First-principles data

An atomically thin sheet of Ga$_2$SeS was studied in HISS, where its ionization potential equals 6.82 eV.
Within HSE06 hybrid DFT, the (11$\bar{2}$0) surface of GaPbIO$_6$ in P312 (film thickness 5.2 Å) is found to have an ionization potential of 7.50 eV.
The (010) surface of InAl$_3$P$_4$ in Cm (film thickness 5.9 Å) was studied in DFT (PBEsol), where its ionization potential equals 5.69 eV.
Within mBEEF, the (010) surface of Cd$_2$HgS$_2$Se in Imm2 (film thickness 8.4 Å) is found to have an ionization potential of 5.94 eV.
The (010) surface of GaTaO4 in Pna21 (9.3 Å film) was studied in HSE06 hybrid DFT, where its ionization potential equals 9.13 eV.
Within sX-LDA, the (010) surface of KSnH in P2$_1$/m (film thickness 6.9 Å) is found to have an ionization potential of 3.06 eV.
The (010) surface of Mg$_2$Cd$_3$S$_2$Se$_3$ in Cm (film thickness 4.2 Å) was studied in HSE06 hybrid DFT, where its ionization potential equals 6.72 eV.
Within r2SCAN meta-GGA, the (100) facet of RbSrCl2Br in P4/mbm, #127 (7.6 Å thick film) is found to have an ionization potential of 6.97 eV.
Within DFT (PBEsol), the (010) surface of YSeO$_3$F in P2$_1$/m (film thickness 7.0 Å) is found to have an ionization potential of 6.72 eV.
Within vdW-DF2, the (10-10) surface of Ba2MgF6 in P-3m1 (5.0 Å film) is found to have an ionization potential of 5.92 eV.
The (100) surface of MgAg$_2$SiTe$_4$ in I$\bar{4}$2m (film thickness 9.4 Å) was studied in DFT (PBEsol) (remark: doubtful: the cells may differ in a second way, such as a distortion that only some of them made, so their differences needn't come from the stated change), where its ionization potential equals 5.20 eV.
The (11$\bar{2}$0) surface of CaZnSbH in R$\bar{3}$m (film thickness 8.6 Å) was studied in HISS+SOC, where its ionization potential equals 4.74 eV.
Within HSE12, the (11$\bar{2}$0) surface of LiYPo$_2$ in R$\bar{3}$m (film thickness 13.1 Å) is found to have an ionization potential of 5.16 eV.
Within HSE06+D3, a sheet of ReSTe in P-1 (3 layers) is found to have an ionization potential of 5.42 eV.
The (110) surface of Ag$_2$In$_2$GeO$_6$ in C2/m (film thickness 9.4 Å) was studied in r2SCAN+D3(BJ)-ATM, where its ionization potential equals 4.99 eV.
Within HSE06 hybrid DFT, the (010) surface of BeZnSe$_2$ in Pmc2$_1$ (film thickness 13.2 Å) is found to have an ionization potential of 6.19 eV.
The (010) surface of ScBi$_3$O$_6$ in P2$_1$/c (film thickness 6.2 Å) was studied in HSE06 hybrid DFT, where its ionization potential equals 6.13 eV.
The (11$\bar{2}$0) surface of Na$_2$SrO$_2$ in P$\bar{3}$m1 (film thickness 9.4 Å) was studied in HSE06 hybrid DFT, where its ionization potential equals 4.29 eV.
The (001) surface of Sr$_2$PdO$_3$ in Immm (film thickness 12.7 Å) was studied in r2SCAN meta-GGA, where its ionization potential equals 2.97 eV.
Within r2SCAN meta-GGA, the (11$\bar{2}$0) surface of KIrF$_6$ in R$\bar{3}$m (film thickness 7.6 Å) is found to have an ionization potential of 7.42 eV.
Within DFT (PBEsol), the (010) surface of MgZn3S4 in Cm (7.7 Å film) is found to have an ionization potential of 6.26 eV.
The (001) surface of K$_2$HgCl$_4$ in C2/m (film thickness 6.9 Å) was studied in r2SCAN meta-GGA, where its ionization potential equals 6.21 eV.
Within TASK, the (010) surface of CsH$_2$N in P2$_1$/m (film thickness 10.4 Å) is found to have an ionization potential of 2.80 eV.
Within HSE06 hybrid DFT, the (100) surface of Ca$_2$CrN$_3$ in P$\bar{1}$ (film thickness 9.4 Å) is found to have an ionization potential of 3.23 eV.
Within DFT (PBEsol), the (100) surface of tetragonal YOCl (film thickness 3.9 Å) is found to have an ionization potential of 7.28 eV.
The (100) surface of CdSbP in C2 (film thickness 4.4 Å) was studied in DFT (PBEsol), where its ionization potential equals 4.46 eV.
Within HISS, the (010) surface of CdZn$_2$O$_3$ in Cc (film thickness 15.1 Å) is found to have an ionization potential of 6.86 eV.
The (10$\bar{1}$0) surface of Be$_3$ZnCd$_2$Se$_3$Te$_3$ in P31m (film thickness 12.2 Å) was studied in PBEsol+D3(BJ), where its ionization potential equals 5.47 eV.
The neutral selenium vacancy (next to 2 Ti and 1 Zr) in a sheet of ZrTi$_3$Se$_8$ (36-atom simulation cell) was studied in HISS (remark: doubtful), where its ionization potential equals 6.21 eV.
Within rVV10, an atomically thin sheet of CdI$_2$ in P$\bar{3}$m1 (2-layer-thick film) is found to have an ionization potential of 6.38 eV.
The (100) surface of Ca4BiTe2Br in I4/mmm (6.3 Å film) was studied in r2SCAN meta-GGA, where its ionization potential equals 4.44 eV.
Within HSE12, the (100) surface of Al2S3 in C2/m (22.3 Å film) is found to have an ionization potential of 7.06 eV.